Computed values

non-polar orthorhombic HfO2 (space group Pbcn) co-doped with 6.25 cat.% Mg and 12.5 cat.% Nb (stress-free, one quasi-random Hf26Nb4Mg2O64 cell) was studied in r²SCAN+rVV10 (remark: not checked against measurements), where its shortest edge of the pseudocubic cell equals 4.890 Å, its middle edge of the pseudocubic cell equals 5.165 Å and its longest edge of the pseudocubic cell equals 5.664 Å.